DFT results

With HSE, we obtain for the point defect $\mathrm{Sn_{i}}^{0}$ in palladium tin sulfide (Pd$_3$Sn$_2$S$_2$) [I2$_1$3] (28-atom cell, from the pure elements) (remark: doubtful: it includes the strain energy of another functional's geometry) a formation energy of 1.80 eV. Calculations on Cu$_4$MnTe$_3$Se [Cm] with PET-OMat-S (machine-learned potential) yield a formation energy of -0.13 eV/atom.